Simulation summary

## wurtzite GaN in P63mc, Pt on Ga's site, charge 0, spin 3/2, about C3v symmetry, nucleus: Ga with 4 N at 1.93 to 1.95 Å, 3.21 Å from the atom with the most spin, mean of 6 alike
r2SCAN on HSE06 geometries results
quadrupole coupling eQVzz/h of ⁶⁹Ga: -4.51 MHz
net spin on the atom (in its Voronoi cell): 0.009 electrons

## β-gallium oxide in C2/m, H in an interstitial position neighboring substitutional N on the O site ($\mathrm{H_{i}}$–$\mathrm{N_{O}}$), charge +1, spin 1/2, on the O site with 3 Ga at a mean 1.87 Å, about C1 symmetry, nucleus: Ga with 3 O at 1.83 to 1.87 Å and 1 N at 1.89 Å, 1.89 Å from the atom with the most spin
DD-PBE0 on HSE06 geometries results
remark: this charge is never the stable one
quadrupole coupling eQVzz/h of ⁶⁹Ga: 15.3 MHz
net spin on the atom (in its Voronoi cell): -0.001 electrons